First-principles data

YZr2Se (P4/nmm)
functional: r²SCAN
density: 6.00 g/cm³
energy above competing phases: 106 meV/atom
cohesive energy: 5.41 eV/atom
states at Fermi level: 0.82 per eV per atom

intermetallic Y$_{4}$RuCd (F$\bar{4}$3m), (100) face
functional: r²SCAN
surface energy: 1.1 J/m²

MnGa$_{2}$Si$_{3}$ (manganese gallium silicide) (Cm)
functional: r²SCAN
volume: 15 Å³ per atom

Y$_{5}$Mo$_{2}$O$_{12}$ (yttrium molybdenum oxide) (C2/m)
functional: r2SCAN+rVV10
density: 5.54 g/cm³
energy above competing phases: -32 meV/atom
cohesive energy: 6.98 eV/atom

ScMoO2 (P2/c)
functional: r²SCAN
density: 5.40 g/cm³
energy above competing phases: 428 meV/atom
cohesive energy: 6.21 eV/atom
states at Fermi level: 0.26 per eV per atom

SSeV (P6$_{3}$mc)
functional: r2SCAN+rVV10
energy of formation: -0.9 eV per atom

YAlMoN$_{4}$ (yttrium aluminum molybdenum nitride) (Cmcm)
functional: r²SCAN
net moment: 0.0 μB per atom

LuFeC (P42/mmc)
functional: GGA-PBEsol
density: 9.67 g/cm³
energy above competing phases: 18 meV/atom
states at Fermi level: 1.06 per eV per atom

GaSi3N5 (P63/m)
functional: r²SCAN
energy of formation: -1.0 eV per atom

Hf2Si (I4/mcm), (103) surface
functional: r²SCAN
work function: 3.8 eV

Fe3C-type Pt$_{3}$Si
functional: r²SCAN
net moment: 0.0 μB per atom

Ba$_{5}$Zr$_{2}$P$_{3}$ (barium zirconium phosphide) (Imma)
functional: r²SCAN
remark: the magnetic order is undecided
largest atomic moment: 0.36 μB
magnetisation: 0.00 T
size of the spin polarisation at Fermi level: 0.00 %
lead of parallel spins over the best other order: -1 meV per magnetic atom

B$_{4}$CO$_{6}$Si (F$\bar{4}$3m)
functional: HSE
calculated least direct gap: 5.63 eV

Ca$_{3}$N$_{2}$ (calcium nitride) (C2/m)
functional: the RPA on two polymorphs
correction by the RPA to the energy above the start: 0.0 meV per atom
energy above the start by the RPA: 0.0 meV per atom

Mn$_{3}$P (manganese phosphide) (I4/mmm)
functional: r²SCAN
largest atomic moment: 3.31 μB
magnetisation: 0.34 T
size of the spin polarisation at Fermi level: 35 %
lead of parallel spins over the best other order: -183 meV per magnetic atom

intermetallic ScTi$_{4}$CoPd$_{14}$ (P4/mmm)
functional: GGA-PBEsol
bulk modulus: 199 GPa